r2SCAN+rVV10 run on α-quartz SiO2(10-10) carrying 7.6 nm⁻² of vicinal silanols, surface O atom (bonded to Si; accepting an H bond from N, accepting an H bond from O; 0.4 Å below the adsorbate-free surface's top heavy atom) beside reacted SiMe3(NMe2) (turned into C5H16NSi (with H from the slab, with no bond to the surface)), adsorbed at an areal density of 0.76/nm² (remark: other products may be lower) finished: interatomic distance between bonded O and Si atoms = 1.58 Å, hydrogen-bond distance to the H of the donor O–H group = 1.50 Å, hydrogen-bond distance to the H of the donor N–H group = 1.39 Å